triclinic GeWTe$_3$ (#2) | r2SCAN+rVV10 | formation enthalpy: -0.07 eV/atom